DFT results

crystal & space group & case & experiment & theory & remark & result \\
\hline
In2Ga2SSe3 & - & sheet, +1.5% biaxial strain in its plane & - & RPBE & doubtful & hole mass (harmonic mean over directions) 3.797 m_e \\
Rb6PbO5 & I4mm & - & - & DFT (PBE) & doubtful & hole mass (harmonic mean over directions) 6.277 m_e \\
ordered PbZr0.5Ti0.5O3 & P4/mmm & - & - & LDA+U & - & hole mass (harmonic mean over directions) 0.438 m_e \\
LaBiAl2O6 & R32 & - & - & DFT (PBE) & - & hole mass (harmonic mean over directions) 1.915 m_e \\
TiSiC2 & P3m1 & - & - & r2SCAN+rVV10 & - & hole mass (harmonic mean over directions) 0.383 m_e \\
Sr2HfSnO6 & Fm-3m & - & - & r2SCAN meta-GGA & doubtful & hole mass (harmonic mean over directions) 1.218 m_e \\
SiC & P3m1 & +1.5% (10-10) biaxial strain & SiC (6H, P63mc): hole mass = 1 m_e (p-type, Hall measurements) & DFT (PBE) & - & hole mass (harmonic mean over directions) 0.583 m_e; energy relative to the unstrained cell 6.970 meV/atom; mean in-plane stress, positive in tension 7.608 GPa \\
ordered ScIn0.5Ga0.5Se3 & R3 & - & - & rVV10 & doubtful: the gap is so narrow that the bands may be inverted & hole mass (harmonic mean over directions) 0.673 m_e \\
Li7TaO6 & R3 & +1.5% biaxial strain in the (0001) plane, other dimensions held & - & DFT (PBE) & - & hole mass (harmonic mean over directions) 1.202 m_e; energy relative to the unstrained cell 2.744 meV/atom; mean in-plane stress, positive in tension 2.982 GPa \\
cubic double perovskite Sr2AlSbO6 & - & 5 GPa & - & PBE+D4 & doubtful & hole mass (harmonic mean over directions) 0.919 m_e \\
CsCu2I3 & Cmcm & - & - & GLLB-SC & - & hole mass (harmonic mean over directions) 0.857 m_e \\
ZrSiN2O & Cm & - & - & DFT-LDA & - & hole mass (harmonic mean over directions) 1.360 m_e \\